Computed values

crystal  symmetry  case  method  remark  effective mass of electrons [m_e]  observed
Ca2ZrO4  I4/mmm  -  DFT-PBEsol  doubtful  0.52  -
LiLuO2 (lithium lutetium oxide)  I41/amd  -  TASK  -  0.64  -
KTiSe2 (potassium titanium selenide)  C2/c  in the unit cell of RbTiSe2  DFT-r2SCAN  doubtful  1.86  -
YTlSeTe  P-6m2  -  DFT-PBEsol  -  0.70  -
Mg2Hg2S3Se  Cmm2  -  DFT-PBEsol  -  0.12  -
C9H8BrNO  P-1  -  rVV10  doubtful  2.68  -
C5H5NS3  P-1  -  HSE06+D3(BJ)  -  1.04  -
In2Al5P3As4  R3m  pressure: 2 GPa  DFT-r2SCAN  -  0.33  -
C28H32ZnO9  C2  -  r2SCAN+D3(BJ)  -  2.85  -
InGa7Se7S  P3m1  biaxially strained by +3% in the (0001) plane, cell otherwise fixed  r2SCAN+D3(BJ)  -  0.14  -
ScAl2GaN4  Cmmm  -  DFT-PBEsol  -  0.52  -
PbVS3 (lead vanadium sulfide)  Cmc21  -  DFT-r2SCAN  -  0.48  -
Rb2Ag2ZrSe4 (rubidium silver zirconium selenide)  C222  pressure: 4 GPa  DFT-PBEsol  -  0.47  -
Tl2PbZn2S4 (thallium lead zinc sulfide)  C2/m  in the unit cell of Cs2PbZn2S4  DFT-r2SCAN  -  0.31  -
YOH  F-43m  on the lattice of LaOH  DFT-HSE06  -  0.64  -
C10H24P2O4  C2/m  -  HSE06+D3(BJ)  -  1.86  -
krypton  Fm-3m  pressure: 2 GPa  GLLB-SC  -  0.44  Kr (solid, Fm-3m) at ambient pressure: electron mass 0.5 m_e (from Wannier series of methyl iodide impurity, impurity absorption spectra)
Cu2CdSiS2Te2  C2  -  LAK  -  0.18  -
CoRh3As4P4  P1  -  DFT-r2SCAN  -  1.02  -
C2N2S2Se  Pnma  pressure: 1 GPa  DFT (LDA)  -  0.66  -
In5Br4I  C2/m  [001]–[010] shear strain: +3.6%  DFT-PBEsol  doubtful  0.22  -
orthorhombic elemental iodine  -  -  rev-vdW-DF2  -  0.76  -
Mg3NiO4 (magnesium nickel oxide)  Cmmm  -  DFT-HSE06  doubtful  1.76  -
elemental fluorine  R-3m  pressure: 4 GPa  r2SCAN+D3(BJ)  doubtful: two programs disagree under rVV10  1.28  -